DFT results

| Crystal | Space group | Case | Functional | E_f [eV atom⁻¹] |
|---|---|---|---|---|
| AgBiW2O8 | I-4 | - | HSE06 | -1.7 |
| PbOsCl6 | R-3 | - | r2SCAN+rVV10 | -0.9 |
| DyInNa2Se4 | R-3m | - | r2SCAN+rVV10 | -1.5 |
| SrWTeO6 | P-421m | - | r²SCAN | -2.2 |
| AuCl6Cs2I | C2/m | - | r²SCAN | -1.2 |
| KBiO2 | C2/c | - | HSE06 | -1.3 |
| Sb2Se2Te | R-3m | - | r2SCAN+D4 | -0.2 |
| ScZrNi2 | Amm2 | - | r²SCAN | -0.4 |
| Mn2P2Th | I4/mmm | - | r²SCAN | -1.0 |
| U2HfB4 | Immm | no spin | r²SCAN | -0.5 |
| RbTe2Y | R-3m | - | PBE | -1.4 |
| (N3S4)(NO3) | Cm | - | r2SCAN+D4 | 0.2 |